Calculated properties

When Ge4HfSi4Ti2Zr (C222) (ε_[010] = +0.75%, uniaxial) is calculated with DFT (r2SCAN), the average DOS within approximately ±0.4 eV of the Fermi level is 0.336 states/eV per atom, the strain energy is 0.763 meV per atom and the σ (uniaxial, tension positive) is 2.425 GPa. We ran DFT (PBEsol) on FeS8Ta4 (F-43m) and found that its average DOS within approximately ±0.4 eV of the Fermi level is 0.606 states/eV per atom, its DOS spin polarization near EF is -51.98 % and its maximum local spin moment is 3.148 μB. When MoRu11 (Pmm2) is calculated with rVV10, the average DOS within approximately ±0.4 eV of the Fermi level is 0.905 states/eV per atom. We ran GFN1-xTB (tight binding) on AlAs2B3N6 (P3m1) (under an applied pressure of 2 GPa) and found that its average DOS within approximately ±0.4 eV of the Fermi level is 0.223 states/eV per atom. We ran DFT (PBE) on BiPb11 (Pmm2) (remark: doubtful) and found that its average DOS within approximately ±0.4 eV of the Fermi level is 0.464 states/eV per atom. We ran PBE+D3(BJ) on CaFe2O8Sb2Sr2 (I4/mmm) and found that its average DOS within approximately ±0.4 eV of the Fermi level is 0.295 states/eV per atom, its DOS spin polarization near EF is -50.38 % and its maximum local spin moment is 2.160 μB. When Hf3N6TaTi2 (C2/m) is calculated with DFT (r2SCAN), the average DOS within approximately ±0.4 eV of the Fermi level is 0.411 states/eV per atom. When ordered W0.375Mo0.625N (Cm) ((001) in-plane biaxial strain of +2%) is calculated with DFT (r2SCAN), the average DOS within approximately ±0.4 eV of the Fermi level is 0.349 states/eV per atom. We ran PBE+D3(BJ) on Ge3HMg5 (I4/mcm) and found that its average DOS within approximately ±0.4 eV of the Fermi level is 0.233 states/eV per atom. We ran rev-vdW-DF2 on Mo2SeTe7W2 (Pm) (+2% biaxial strain in (001), no Poisson relaxation) and found that its average DOS within approximately ±0.4 eV of the Fermi level is 0.328 states/eV per atom. When CrFeNi2 (Pmmm) (+1.6% biaxial strain in the (001) plane) is calculated with DFT (PBE), the average DOS within approximately ±0.4 eV of the Fermi level is 1.061 states/eV per atom, the maximum local spin moment is 2.569 μB, the strain energy is 6.673 meV per atom and the average in-plane stress (tensile positive) is 6.141 GPa. When Nb3O8W (P2/m) (under an applied pressure of 5 GPa) is calculated with DFT (PBE), the average DOS within approximately ±0.4 eV of the Fermi level is 0.441 states/eV per atom. We ran DFT (PBE) on Co4Fe7Ni3 (P4/mmm) (ε_[001] = +1%, uniaxial) and found that its average DOS within approximately ±0.4 eV of the Fermi level is 0.941 states/eV per atom, its DOS spin polarization near EF is -61.48 %, its maximum local spin moment is 2.783 μB, its strain energy is 0.203 meV per atom and its σ (uniaxial, tension positive) is 0.395 GPa. When Ge2Si5C5 (Cm) (+2.25% shear strain between [010] and [100]) is calculated with rVV10, the average DOS within approximately ±0.4 eV of the Fermi level is 0.140 states/eV per atom, the strain energy is 0.089 meV per atom and the stress in shear is 0.067 GPa. We ran vdW-DF-cx on Sb3B5N8 (Pmm2) (on the lattice of Al3B5N8) and found that its average DOS within approximately ±0.4 eV of the Fermi level is 0.244 states/eV per atom. We ran DFT (PBEsol) on Fe2Ga4Ge4MoW (I-42m) and found that its average DOS within approximately ±0.4 eV of the Fermi level is 0.616 states/eV per atom, its DOS spin polarization near EF is -25.17 % and its maximum local spin moment is 1.745 μB.